Simulation summary

Within GGA-PBEsol, CoNiAl2 (Cmcm) (+2% biaxial strain in the (001) plane) is found to have a total magnetic moment per atom of 0.00 μB/atom.
cubic F6MnO4Ti3 (Fm-3m) was studied in PBE+U, where its total magnetic moment per atom equals 0.00 μB/atom.
monoclinic O4TiV (Pc) (+1.5% biaxial strain parallel to (001)) was studied in GGA-PBE, where its total magnetic moment per atom equals 0.17 μB/atom.
rhombohedral NiPd (R-3m) was studied in GGA-PBE, where its total magnetic moment per atom equals 0.52 μB/atom.